DFT results

AlGaO₃(100) in Pmn2₁, thickness t = 9.2 Å
functional: PBE+D3(BJ)
remark: doubtful: the cells may differ in a second way, such as a distortion that only some of them made, so their differences needn't come from the stated change
ionisation energy: 6.86 eV

MoS₃Se₃W₂ in Cm, two-dimensional crystal, thickness of 2 layers
functional: SCAN
remark: doubtful
ionisation energy: 5.59 eV